DFT results

non-crystalline Si$_3$N$_4$ with 4.3 surface NH$_2$ and 4.3 surface NH per square nanometer, reaction N-H* + Ru(PhEt)(Et-chd) → N-Ru(Et-chd)(PhEt·H)* (Ru(PhEt)(Et-chd) = (1-ethyl-1,4-cyclohexadiene)(ethylbenzene)ruthenium) at a full inhibitor layer of acetic acid (bound by AcOH + NH2* → C2H3O2* + NH3; 4.3 per nm²), less one molecule per cell,, A = 1.16 nm², P = 10 Pa by transition-state theory on HSE06-D3(BJ)//r2SCAN+rVV10 (remark: not checked against measurements; a spectator ligand has slipped on or left its metal; an unconfirmed saddle; crowded by its periodic images; its edge-sharing tetrahedra may be unusually reactive; one patch of a glass that a learned potential made; the slab has a lower form; with estimated vibrations) => log10 of the surface reaction rate constant relative to the adsorbed state, k in s⁻¹, T = 250 °C -13.5
clean Ru(0001), reaction Ru(dmbd)(CO)3 → C9H9O3Ru* + H* (by C-H scission; Ru(dmbd)(CO)3 = tricarbonyl(2,3-dimethylbutadiene)ruthenium) at a full inhibitor layer of butanal (bound by butanal → C4H7O* + ½ H2; 3.8 per nm²), less one molecule per cell,, A = 1.57 nm², P = 10 Pa by transition-state theory on rev-vdW-DF2//r2SCAN+rVV10 (remark: not checked against measurements; with estimated vibrations) => log10 of the surface reaction rate constant relative to the adsorbed state, k in s⁻¹, T = 250 °C 4.6
amorphous HfO2 with 6.7 OH per nm², reaction Hf(NMe2)4 → HfC8H24N4(H)* (in which the surface's O-H bond parts, with what it took from the surface in brackets; Hf(NMe2)4 = tetrakis(dimethylamido)hafnium) at a full inhibitor layer of 1,3-dimethylimidazol-2-ylidene (bound by IMe + H* → C5H9N2*; 0.8 per nm²), 1.19 nm² cell, gas at 10 Pa by transition-state theory on ωB97M-V//r2SCAN+rVV10 (remark: not checked against measurements; crowded by its periodic images; one patch of a glass that a learned potential made; with estimated vibrations) => log10 of the surface reaction rate constant relative to the adsorbed state, k in s⁻¹, T = 250 °C 5.5
clean W(110), reaction Ru(acac)2(CO)2 → Ru(acac)(CO)2* + acac* (Ru(acac)2(CO)2 = bis(acetylacetonato)dicarbonylruthenium), A = 1.48 nm², P = 10 Pa by transition-state theory on rev-vdW-DF2//r2SCAN+rVV10 (remark: this method missed its lab check on sticking probabilities; crowded by its periodic images; the adsorbed molecule has a nearly broken bond; the saddle covers only part of the step) => log10 of the surface reaction rate constant relative to the adsorbed state, k in s⁻¹, T = 250 °C 12.7, log10 of the forward turnover frequency in s⁻¹ at 250 °C, neglecting the reverse reaction 4.1
amorphous Al2O3 with 7.2 OH per nm², reaction SiH4 → SiH3* + H*, 1.11 nm² cell, gas at 10 Pa by transition-state theory on optB88-vdW//r2SCAN+rVV10 (remark: r2SCAN+rVV10 missed its lab check on sticking probabilities; includes a surface proton's move; one patch of a glass that a learned potential made; the slab has a lower form; with estimated vibrations) => log10 of the surface reaction rate constant relative to the adsorbed state, k in s⁻¹, T = 250 °C 0.8
methylated amorphous SiO2 (a model of SiOCH), with 2.8 Si-CH3 and 1.4 OH per nm², reaction O-[C3H9Si]* + Ru(EtCp)2 → O-Ru(EtCp)* + [C3H9Si]EtCp (Ru(EtCp)2 = bis(ethylcyclopentadienyl)ruthenium) at a full inhibitor layer of hexamethyldisilazane (bound by SiMe3(NHSiMe3) + H* → SiC3H9* + SiC3H11N; 0.7 per nm²), 1.45 nm² cell, gas at 10 Pa by transition-state theory on HSE06-D3(BJ)//r2SCAN+rVV10 (remark: not checked against measurements; from a constrained structure, not a true saddle; one patch of a glass that a learned potential made; the slab may have a lower form; with estimated vibrations) => log10 of the surface reaction rate constant relative to the adsorbed state, k in s⁻¹, T = 250 °C -31.1
clean (100)-oriented TiN surface, reaction [C4H10O3P]* + Mo(PhEt)2 → [C4H10O3P]Mo(PhEt)* + PhEt (Mo(PhEt)2 = bis(ethylbenzene)molybdenum) at a full inhibitor layer of butylphosphonic acid (bound by BuPO3H2 → PC4H10O3* + ½ H2; 5.6 per nm²), A = 1.78 nm², P = 10 Pa by transition-state theory on rev-vdW-DF2//r2SCAN+rVV10 (remark: not checked against measurements; from a constrained structure, not a true saddle; with estimated vibrations) => log10 of the surface reaction rate constant relative to the adsorbed state, k in s⁻¹, T = 250 °C -71.8
clean Mo(110), reaction MoCl5 → MoCl4* + Cl* at a full inhibitor layer of trichloro(propyl)silane (bound by Si(nPr)Cl3 → SiC3H7* + 3 Cl*; 2.0 per nm²), less one molecule per cell,, A = 1.54 nm², P = 10 Pa by transition-state theory on rev-vdW-DF2//r2SCAN+rVV10 (remark: not checked against measurements; an unconfirmed saddle; its electronic state is in doubt; the inhibitors move aside, over an unknown barrier; the reference layer relaxed to a lower form; with estimated vibrations) => log10 of the surface reaction rate constant relative to the adsorbed state, k in s⁻¹, T = 400 °C 10.6